{"compound": "Ni8O9", "space_group": "Cm", "method": "r2SCAN+U", "remark": "the magnetic order is undecided", "total magnetic moment per atom [μ_B/atom]": 0.35}